First-principles data

We ran ωB97X-D3(BJ) on the metathesis reaction WBr5 + SiH2Cl2 → WHBr4 + SiHBrCl2 in the gas phase and found that its W–Br interatomic distance for the bond that reacts in the first reactant is 2.39 Å, its MBO of the reacting W–Br bond in reactant 1 is 1.20, its net charge on the W atom in reactant 1 by Hirshfeld partitioning is 0.39 e, its R_Si–H (reacting bond in reactant 2) is 1.47 Å, its Mayer bond index for the Si-H bond that reacts in the second reactant is 0.94 and its Hirshfeld atomic charge q(Si) in the second reactant is 0.35 e.
We ran ωB97X-D3(BJ) on WBr5 + GeH2 → W(GeH2Br)Br4 (insertion, gas phase) and found that its W–Br interatomic distance for the bond that reacts in the first reactant is 2.39 Å, its MBO of the reacting W–Br bond in reactant 1 is 1.20 and its net charge on the W atom in reactant 1 by Hirshfeld partitioning is 0.39 e.